r2SCAN predicts that an ordered alloy formed by replacing 1 out of every 16 W atoms with Os in W in Im-3m (W15Os cell in Pm-3m, no net charge) has an average cell edge a reduced to the host unit cell of 3.160 angstrom.